{"compound": "Se", "space_group": "P4₂/mnm", "experimental value": "Se (hexagonal, P3121): band gap 1.74 eV (300 K)", "method": "LDA", "theoretical bandgap energy [eV]": 0.00}